When Lu$_{2}$YBi$_{3}$O$_{9}$ (space group P31m, trigonal) is calculated with SevenNet-0 (machine-learned potential) (remark: doubtful: the cell and its end members may not have kept one structure), the energy of mixing from BiYO3 and BiLuO3 in the P3m1 structure is 0.350 meV/atom.